Simulation summary

r²SCAN+rVV10 run on Y-substituted m-phase Hf0.75Zr0.25O2 (P21/c) with an Y cation fraction of 12.5% and a compensating O-vacancy fraction of 3.12%, stress-free, one quasi-random Hf21Zr7Y4O62 cell finished: effective CN of Y = 6.6, average first-shell bond length of Y = 2.274 Å, effective CN of Hf = 6.6, average first-shell bond length of Hf = 2.123 Å, effective CN of Zr = 6.4, average first-shell bond length of Zr = 2.128 Å
rev-vdW-DF2 run on dissociation of surface-bound cyclo[CH(SiCl)CHCHCHCH] into cyclo[CH(Si)CHCHCHCH]* and Cl* on Mo5Si3(110) terminated by Si finished: breaking Cl-Si bond distance at the TS = 2.89 Å, absolute value of the transition-state imaginary frequency, frozen slab = 100 cm-1, net Bader charge of the adsorbate at the transition state = -1.64 e, zero-point energy contribution to the forward activation barrier = -0.03 eV
PBEsol on HSE06 geometries run on m-zirconia, (Sc_Zr–Nb_Zr) defect complex, charge +1, spin 1/2, about C1 symmetry, nucleus: Zr with 7 O at 2.06 to 2.26 Å, 2.26 Å from the atom with the most spin (remark: a lower, rearranged state exists; the isotropic part is numerically unsure by about 3 MHz; the isotropic part lacks core polarization) finished: isotropic component of the ⁹¹Zr hyperfine tensor = 7.01 MHz
r²SCAN+rVV10 run on α-quartz SiO2(0001), first with 9.7 F per nm², then with 2.8 HF per nm² adsorbed on top, 1.44 nm² cell (remark: a rebuilt layer, which a real surface needn't reach) finished: surface-modification-induced change in vacuum level relative to the electrostatic potential at the slab center = 0.01 eV
HSE06 run on In on P's site near the interface of Al2O3 on In-terminated InP(001), 7.8 Å into the InP from interface 2, the lower cation-terminated (001) face of InP against Al2O3, at a site bonded to 4 In (remark: one site in one model; this method missed its lab check) finished: A_iso(115In) of the atom with the highest spin population, q = +3 = -411.0 MHz
B3LYP-D4/C-PCM run on the second transition state in the aqueous cleavage of the Si-H bond of SiH2(SiH3)-H (a cluster model of silicon) by F⁻ with NH4⁺, 3 further explicit waters, etchant at 1 mol/L, its parts already together, associative path; at this point: Si-H breaks and H transfer finished: distance between the central Si and the leaving H = 1.920 Å, modulus of the imaginary frequency ω_i = 596 cm-1
rev-vdW-DF2 run on bare β-Ga2O3(010), band of the antisymmetric C-H stretch of CH3 bonded to Si (4 modes per cell) at the reacting site after the step SiMe3(NMe2) → SiMe3* + NMe2*, 1.4 nm² cell (remark: such values missed their lab check in r2SCAN+rVV10; the product may have lower forms) finished: intensity-weighted mean harmonic frequency = 2999 cm-1
optB88-vdW//rev-vdW-DF2 run on SiCl4 on Ni/Si-terminated NiSi(111) in the presence of preadsorbed CO (6.9 × 10¹⁴ cm⁻²), 1.16 nm² cell (remark: the same calculation in rev-vdW-DF2 missed its lab check on clean surfaces; the surface itself rearranges) finished: E_ads (negative if bound) = -0.69 eV, adsorption energy relative to that on the clean surface (positive = destabilized) = -0.17 eV